* α-cristobalite SiO2(101) with 4.9 Q³ silanols/nm², surface O atom (bonded to H and Si, and to Mg of the adsorbate; level with the adsorbate-free surface's top heavy atom) beside the adsorbed product of the step O-Mg(C5H5)* + NH3 → O-Mg(NH2)* + CpH (earlier: MgCp2 binds at O-H and loses Cp as CpH), coverage 0.61 × 10¹⁴ cm⁻²: r2SCAN on r2SCAN+rVV10 geometries (remark: the product may have lower forms) Bader charge on O in the ground state -1.46 e, q_Bader(O) with the core hole (hole charge included) -0.91 e
* wurtzite ZnO (P63mc), Al on Zn's site next to Sn on Zn's site, charge +1, atom: O with 1 Al at 1.76 Å, 2 Zn at 2.00 Å and 1 Sn at 2.39 Å, 1.8 Å from the defect: r2SCAN ground-state Bader charge of O -1.44 e, change in O Bader charge relative to the perfect crystal -0.17 e
* monoclinic ZrO2, substitutional Al on the Zr site, charge -1, atom: O with 1 Al at 2.04 Å and 3 Zr at 2.14 to 2.29 Å, 2.0 Å from the defect: r2SCAN ground-state Bader charge of O -1.43 e, change in O Bader charge relative to the perfect crystal -0.07 e
* non-crystalline InGaZnO4 carrying 6.9 OH per nm² of surface, surface O atom (bonded to H and Ga, and to In of the adsorbate; donating an H bond to O; 0.2 Å below the adsorbate-free surface's top heavy atom) beside intact adsorbed InEt3, coverage 0.86 × 10¹⁴ cm⁻²: r2SCAN on r2SCAN+rVV10 geometries (remark: one small patch, and a learned potential made the glass; the surface is metastable, as it has a lower form) Bader charge on O in the ground state -1.30 e, q_Bader(O) with the core hole (hole charge included) -0.84 e
* amorphous Al2O3 with 7.2 OH per nm², surface O atom (bonded to 2 Al, and to N of the adsorbate; 2.4 Å below the adsorbate-free surface's top heavy atom) beside intact adsorbed NH, coverage 0.90 per nm²: r2SCAN on r2SCAN+rVV10 geometries (remark: one small patch, and a learned potential made the glass; the surface is metastable, as it has a lower form; at best metastable, as a reacted form is lower; a bond of the surface opens) Bader charge on O in the ground state -1.07 e, q_Bader(O) with the core hole (hole charge included) -0.62 e
* Cu2O (No. 224), H–vacancy defect pair (H_{i}–Va_{O}), charge -1, atom: O with 4 Cu at 1.82 to 1.89 Å, 2.5 Å from the defect: r2SCAN ground-state Bader charge of O -1.10 e, change in O Bader charge relative to the perfect crystal 0.00 e
* beta-Ga2O3 (C2/m), Se on O's site, charge 0, on the O site with 3 Ga at 1.84 to 1.94 Å: r2SCAN q_Bader(O) averaged over 4 atoms 3.2 Å from the defect center -1.29 e
* monoclinic HfO2 (No. 14), B in an interstitial position, defect charge of +3: r2SCAN Bader charge on a single O atom at 3.6 Å from the defect centre, the lower of 2 distinct values there -1.34 e, O QTAIM charge (single atom, 3.6 Å from the defect centre, higher-valued of 2 site types there) -1.28 e
* cubic Y2O3 (No. 206), vacant O site, defect charge of 0: r2SCAN (remark: leaves out electrons in basins with no nucleus) q_Bader(O) averaged over 2 atoms 3.7 Å from the defect center -1.47 e, Bader partial charge q on one oxygen atom lying 3.9 Å from the defect center -1.47 e, q_Bader(O) averaged over 2 atoms 4.6 Å from the defect center -1.46 e
* pristine Cu(111), O atom (bonded to 3 Cu of the surface) of reacted N2O (split into N2 (on Cu) and O (on Cu)), coverage 1.14 × 10¹⁴ cm⁻²: r2SCAN on r2SCAN+rVV10 geometries (remark: other products may be lower) Bader charge on O in the ground state -0.98 e, q_Bader(O) with the core hole (hole charge included) -0.73 e, Bader electrons gained by the adsorbate upon core-hole creation (overestimates the charge transfer) 0.76
* HfZrO4 (Pc), vacancy of Zr next to interstitial H, polar orthorhombic phase, Hf and Zr in alternate (001) planes, charge -1: r2SCAN q_Bader(O) averaged over 2 atoms 3.7 Å from the defect center -1.33 e, Bader partial charge q on one hafnium atom lying 4.0 Å from the defect center 2.66 e
* W(110)/a-SiO2/W(110) stack with 1.8 extra O atoms per nm², O atom (bonded to 2 Si at 1.60 to 1.61 Å with an angle of 146°; 5.0 Å into the amorphous SiO2 from the electrode's outer plane) in a stack: r2SCAN (remark: one small model of the interface; the stack has a lower, rebuilt form) Bader charge on O in the ground state -1.68 e, occupancy gain of the atom carrying the core hole (states within about ±1 eV of EF) 0.00
* bare RuAl (110) substrate, O atom (in C5CrO5; bonded to C and Cr) of reacted Cr(CO)6 (split into C5CrO5 (on Al and Ru) and CO (on Al and Ru)), coverage 1.00 × 10¹⁴ cm⁻²: r2SCAN on r2SCAN+rVV10 geometries (remark: other products may be lower) Bader charge on O in the ground state -1.15 e, q_Bader(O) with the core hole (hole charge included) -0.75 e, Bader electrons gained by the adsorbate upon core-hole creation (overestimates the charge transfer) 0.99
* OH- and H-passivated Si(100)-2×1 (one of each per dimer, OH lining one side of the row and H the other), O atom (in CH4O2S, which has no bond to the surface; bonded to S) of reacted MeSO3H (split into CH4O2S (with no bond to the surface) and O (on Si)), coverage 0.85 × 10¹⁴ cm⁻²: r2SCAN on r2SCAN+rVV10 geometries (remark: other products may be lower) Bader charge on O in the ground state -1.30 e, q_Bader(O) with the core hole (hole charge included) -0.74 e, Bader electrons gained by the adsorbate upon core-hole creation (overestimates the charge transfer) 0.12
* excess oxygen atom in a-W2N, in one cell, at the highest saddle of the easiest endless path, with nearby atoms W 1.92, W 1.94, W 2.19, W 2.23 Å away: r2SCAN (remark: a learned potential made the glass) O Bader charge -1.23 e, partial atomic volume Ω_O (rough estimate) 10.6 Å^3, maximum atomic displacement in the host (occurring for W) 0.49 angstrom
* OH-terminated MgO(111) with a bridging OH density of 13.1 nm⁻², surface O atom (bonded to H, and to Si of the adsorbate; donating an H bond to O; 0.8 Å above the adsorbate-free surface's top heavy atom) beside intact adsorbed SiCl4, coverage 1.09 × 10¹⁴ cm⁻²: r2SCAN on r2SCAN+rVV10 geometries (remark: a bond of the surface opens) Bader charge on O in the ground state -1.53 e, q_Bader(O) with the core hole (hole charge included) -0.94 e